crystal & symmetry & functional & result \\
\hline
TlCr3Se5 & C2/m & r²SCAN & field gradient Vzz (Tl) -6.77 ×10²¹ V/m²; field gradient's asymmetry (Tl) 0.14 \\
GdAl2Si2 & P-3m1 & r²SCAN & field gradient Vzz (Gd) -1.30 ×10²¹ V/m²; field gradient's asymmetry (Gd) 0.00; quadrupole coupling size (Gd) 40.0 MHz; highest NQR line (Gd) 20.0 MHz; field gradient Vzz (Al) -0.23 ×10²¹ V/m²; field gradient's asymmetry (Al) 0.00 \\
PdGa2I6Br2 & C2/m & r2SCAN+rVV10 & calculated band gap 1.53 eV \\
La2PdGa3Ge4 & P-4m2 & r²SCAN & interband ε2 (3 eV) 16; interband ε2 (5 eV) 8.1 \\